First-principles data

Ba2InTaO6 (space group Fm-3m)
functional: r2SCAN meta-GGA
calculated band gap: 4.80 eV

UNi2 (space group P63/mmc)
functional: r2SCAN meta-GGA
density: 13.78 g/cm³
energy above competing phases: 30 meV/atom
states at Fermi level: 0.96 per eV per atom
experiment: density 13.46 g/cm³ (C14)

CsCl-type nickel monoaluminide (110) surface
functional: r2SCAN meta-GGA
adsorption energy of H2O by r2SCAN: -0.48 eV
adsorption energy of NH3 by r2SCAN: -0.75 eV
adsorption energy of H2O less that of NH3 by r2SCAN: 0.264 eV

hexagonal TlPt (21-30) surface (space group P63/mmc, hexagonal)
functional: RPBE
surface energy: 0.48 J/m²

orthorhombic Ca2SrP2 (space group Pnma, orthorhombic)
functional: r²SCAN+rVV10
density: 2.88 g/cm³
energy above competing phases: 43 meV/atom
cohesive energy: 4.01 eV/atom

trigonal VTi4Ge3 (0001) surface (space group P-31m, trigonal)
functional: r2SCAN meta-GGA
surface energy: 1.81 J/m²

tetragonal TaCu2AgS4 (001) surface (space group P-42m, tetragonal)
functional: r2SCAN meta-GGA
surface energy: 0.40 J/m²

Ba2Ta6O15(TeO3)2 (space group C2/m), O vacancy
functional: the study of a defect (r²SCAN, against HSE06's band edges)
mid-gap formation energy of an O vacancy at the oxygen-poor limit: 0.47 eV

hexagonal Ag5Sr (0001) surface (space group P6/mmm, hexagonal)
functional: r2SCAN meta-GGA
surface energy: 0.85 J/m²

orthorhombic AlLaS3 (space group Pnma, orthorhombic), gap: HSE06, wavelength: 589, thickness: 500
functional: r²SCAN+rVV10 with independent particles and HSE06's gap
spread of the onset of absorption between polarisations: 0.05 eV
absorption coefficient at 589 nm: 0.16 per μm
limiting solar efficiency of a film 500 nm thick: 7.9 %
electronic permittivity by independent particles: 7.13

rhombohedral InYTe3 (space group R3m, rhombohedral)
functional: r2SCAN meta-GGA
density: 5.34 g/cm³
energy above competing phases: 19 meV/atom
cohesive energy: 3.72 eV/atom

tetragonal TaScGe (space group P4/nmm, tetragonal), neutral missing tantalum atom (v(Ta)), tantalum-rich environment
functional: r2SCAN meta-GGA
defect formation energy: 2.06 eV